First-principles data

* AgAl3 in Pm-3m, no. 221, (111) face: DFT-r2SCAN electron work function 4.1 eV
* CoNi in R-3m, no. 166, (02-21) face: DFT-r2SCAN electron work function 4.7 eV
* Pd3Pt2In3 in Cmmm, (310) surface: DFT-r2SCAN electron work function 4.3 eV
* FeCoSi2 in P21, no. 4, (10-1) face: DFT-r2SCAN electron work function 5.0 eV
* Dy2IrAg in Fm-3m, no. 225, (111) face: DFT-r2SCAN electron work function 3.2 eV
* Fe2CoNi in Pmmm, no. 47, (104) face: DFT-r2SCAN electron work function 4.8 eV
* TiNi3 in P63/mmc, no. 194, (10-13) face, no spin: DFT-r2SCAN electron work function 4.5 eV
* Ta7Mo2Ga3 in P42/mmc, no. 131, (001) face: DFT-r2SCAN electron work function 4.0 eV
* Ti2Co4BeSi in I41/amd, no. 141, (110) face: DFT-r2SCAN electron work function 4.4 eV
* CuS in R-3m, (0001) surface: r²SCAN+D4 electron work function 5.8 eV
* Ca3NdCu2Al2O10 in P21, no. 4, (10-1) face: DFT-r2SCAN electron work function 4.6 eV
* Sr2Pd9Sb3 in C2/c, no. 15, (11-1) face: DFT-r2SCAN electron work function 3.5 eV
* Li2Pd5In2 in P4/mmm, no. 123, (100) face: DFT-r2SCAN electron work function 3.9 eV
* Ca7LaPt2 in C2/m, no. 12, (001) face: DFT-r2SCAN electron work function 2.8 eV
* Ni2Be3Si in P3m1, (11-20) surface, no spin: DFT-r2SCAN electron work function 5.0 eV
* A15 Ta3Ge, (221) face: DFT-r2SCAN electron work function 3.9 eV